First-principles data

At the r2SCAN+rVV10 level, TlNbOBr4 (C2) shows a volume of 27.0 Å3/atom.